Calculated properties

Task: estimate the MACE-MPA-0 (machine-learned potential) result for YLuAl2O6 (space group P-3m1) (-3.6% biaxial strain in the (0001) plane).
Answer: ΔE vs. the undeformed cell 21.79 meV per atom and mean in-plane stress σ_∥ (positive = tensile) -8.826 GPa